DFT results

crystal; space group; method; bare plasma frequency ω_pl [eV]; rms band velocity at the Fermi level [×10⁵ m/s]; bulk resistivity × electron mean free path [×10⁻¹⁶ Ω m²]; min. plasma freq. [eV]; maximum plasma energy ħω_p [eV]; product of resistivity and electron mean free path along the most favourable axis [×10⁻¹⁶ Ω m²]
trigonal Sc3Ni4Sn2; P-3m1, #164; r²SCAN; 2.41; 2.27; 21.1; 2.12; 2.54; 19.9